{"compound": "Si (elemental silicon)", "system": "B_i defect, q = -1, no scattering by free electrons or holes", "method": "PBEsol (partly with r2SCAN force constants) + T-matrix and Boltzmann transport", "remark": "the same calculation in r2SCAN missed its lab check on dopants that give free carriers; rough, as its electronic state depends on the k-points; sensitive to a small gap between the defect's levels", "lattice thermal conductivity at 300 K (1e17 defects/cm³) [W/(m K)]": 131, "lattice thermal conductivity at 300 K (1e18 defects/cm³) [W/(m K)]": 128, "lattice thermal conductivity at 300 K (1e19 defects/cm³) [W/(m K)]": 107, "lattice thermal conductivity at 300 K (1e20 defects/cm³) [W/(m K)]": 57.7}